Simulation summary

r2SCAN+D3(BJ) gives a Cd$_\text{Ti}$ center in alpha-TiCl$_3$ (25% Cd doping) (remark: doubtful) a density of states N(E) averaged over approximately E$_F$ ± 0.4 eV of 0.388 states/eV per atom and a spin polarisation near the Fermi level of 54.34 %.
DFT (PBEsol) gives the (001) surface plane of GdGaO$_3$ [C2/m, no. 12] (d$_{slab}$ = 5.8 Å) a VBM depth below vacuum of 6.8 eV.
DFT (PBE) predicts that a neutral Ta vacancy in Ta4Zn5 [I4/mmm] (27-atom cell) has a density of states N(E) averaged over approximately E$_F$ ± 0.4 eV of 0.529 states/eV per atom.
RPBE gives the (10-10) surface of NiMn [R-3m] (7.7 Å film) (remark: doubtful) a calculated bandgap energy of 0.0 eV. As measured, bulk NiMn (L1_0, P4/mmm) has a band gap of 0 eV (a metal, no gap).
DFT (PBE) predicts that a neutral Cl$_\text{Ge}$ center in Zr$_2$Ge$_2$PCl [P4mm, no. 99] (simulation box of 24 atoms) has an average nearest-neighbor outward relaxation at the defect site of 0.078 Å and a largest host-atom relaxation distance of 0.161 Å.
DFT (PBE) gives an In$_\text{Pb}$ center in α-PbF$_2$ [Pnma, no. 62] (1 out of 8) a total spin magnetic moment of the cell of 1 Bohr magnetons and a maximum atom-resolved spin moment of 0.185 Bohr magnetons.
PBE+D3(BJ) predicts that a two-dimensional (2D) nanosheet of Sn$_3$SSe$_5$ [Cm, no. 8] (1L nanosheet) has an energy of cleavage of 0.4 J/m^2.
DFT (PBE) gives the (11-20) surface of AgAuCd2Sb2 [R3m] (9.4 Å film) an electron work function of 4.3 eV.
r2SCAN meta-GGA predicts that Al$_5$GaN$_6$ [P31m, no. 157] has a calculated direct band gap of 4.405 eV.
r2SCAN meta-GGA predicts that the (110) surface plane of ordered Sr$_{0.5}$Ca$_{0.5}$Te [P4/mmm, no. 123] (d$_{slab}$ = 9.7 Å) has an avg. NN distance r$_{NN}$ of 3.216 Å, a film thickness (nucleus to nucleus) of 6.800 Å and a minimum nearest-neighbour distance of 3.098 Å.
r2SCAN meta-GGA gives the (11$\bar{2}$0) surface plane of In$_4$AlPAs$_4$ [R3m, no. 160] (d$_{slab}$ = 4.3 Å) (remark: doubtful: it includes the strain energy of another functional's geometry) an E$_{surf}$ of 0.5 J/m^2.
rev-vdW-DF2 gives TiS$_3$ [P2$_1$/m, no. 11] a calculated bandgap energy of 0.3 eV. In the lab, TiS3 (P21/m) shows a band gap of 1.3 eV.
DFT-LDA predicts that the (110) surface plane of Pb$_6$S$_3$SeTe$_2$ [P2/m, no. 10] (d$_{slab}$ = 7.6 Å) has a VBM depth below vacuum of 5.0 eV.
DFT (PBEsol) gives the (100) surface plane of AgCuPdSn [Pmn2$_1$, no. 31] (d$_{slab}$ = 4.5 Å) an E$_{surf}$ of 1.0 J/m^2.
DFT-LDA gives the (11$\bar{2}$0) surface plane of In$_2$NAs [R3m, no. 160] (d$_{slab}$ = 5.8 Å) an electron affinity (EA) of 4.8 eV.
PBE+D3(BJ) gives SiGe2N4 [Imma] (remark: doubtful: it includes the strain energy of another functional's geometry) a mixing enthalpy with respect to Fd$\bar{3}$m Si$_3$N$_4$ and Fd$\bar{3}$m Ge$_3$N$_4$ of -8.030 meV atom⁻¹.